First-principles data

Task: estimate the r2SCAN result for NaAgH2S2 (Pm).
Answer: formation energy -0.47 eV/atom